r2SCAN+rVV10//rev-vdW-DF2 run on CH3C(CH2)(CH3)N(a) → CH3C(CH3)N(a) + CH2(a) on the molybdenum (110) surface (remark: not checked against measurements) finished: reaction energy with each species adsorbed separately = -0.28 eV
r2SCAN+rVV10 run on Ru(0001) at a terrace loading of 4.0 O/nm², etch step *RuO + *O → RuO2(g) (the Ru is an adatom, and takes O from the terrace), lateral cell area of 1.01 nm² (remark: not checked against measurements; a structure isn't fully relaxed; its electronic state is in doubt; the open-shell product is less sure) finished: ΔE_rxn (to separated products) = 4.70 eV, product desorption energy = 4.55 eV, E_des (from the most stable adsorbed form found) = 5.30 eV
ωB97M-V//r2SCAN+rVV10 run on dehydrated a-SiO2 (1.4 free OH nm⁻², strained and exposed Si), reaction PH2(tBu) → C4H10P* + H* (by P-H scission, with the H going to the surface's O, opening one of the surface's Si-O bonds; PH2(tBu) = (tert-butyl)phosphine), lateral cell area: 1.45 nm² (remark: not checked against measurements; one patch of a glass that a learned potential made; the slab has a lower form) finished: reaction energy to the adsorbed products, relative to the separated reactants = -1.33 eV
RPBE//r2SCAN+rVV10 run on Si(100)-(2×1):H with one H on each dimer atom, etch step (*Si)2SiCl2 + HCl(g) → (*Si)SiCl3 + *SiH (HCl breaking the Si-Si back bond; once the site has reacted with 1 HCl), lateral cell area of 1.18 nm² (remark: not checked against measurements; other bonds change too) finished: reaction energy referenced to the separated reactants = 1.25 eV
optB88-vdW//rev-vdW-DF2 run on reaction AlH2(acac)* → AlH(acac)* + H* on Ir(111), acac: acetylacetonate (remark: this method puts whole depositions too far uphill; a bond is so stretched that an adsorbate may be little more than its pieces) finished: reaction energy with each species adsorbed separately = -0.06 eV
optB88-vdW//r2SCAN+rVV10 run on clean W(110) surface, reaction HfCp(NMe2)3 → C11H22HfN3* + H* (by C-H scission; HfCp(NMe2)3 = (cyclopentadienyl)tris(dimethylamido)hafnium) at a full inhibitor layer of 1-hexyne (bound by BuCCH → C6H9* + ½ H2; 5.4 per nm²), less one molecule per cell,, lateral cell area: 1.48 nm² (remark: not checked against measurements; a product has no bond to the surface, and might desorb) finished: reaction energy to the adsorbed products, relative to the separated reactants = 0.11 eV
optB88-vdW//rev-vdW-DF2 run on the reaction AlH(CH3)F* → AlH(CH3)* + F* on Al-terminated γ-TiAl(110) (remark: this method puts whole depositions too far uphill) finished: reaction energy with each species adsorbed separately = 0.35 eV
HSE06-D3(BJ)//r2SCAN+rVV10 run on amorphous Si3N4 film surface with NH2 and NH site densities of 4.3 and 4.3 nm⁻², respectively, reaction [C2F3O2]* + Hf(NMe2)4 → NMe2* + [C2F3O2]Hf(NMe2)3 (Hf(NMe2)4 = tetrakis(dimethylamido)hafnium) at a full inhibitor layer of CF3COOH (bound by CF3COOH + NH2* → C2O2F3* + NH3; 3.4 per nm²), lateral cell area: 1.16 nm² (remark: not checked against measurements; its edge-sharing tetrahedra may be unusually reactive; one patch of a glass that a learned potential made; the slab has a lower form) finished: reaction energy to the adsorbed products, relative to the separated reactants = -1.42 eV, ΔE_r for non-interacting reactants going to non-interacting products = -0.95 eV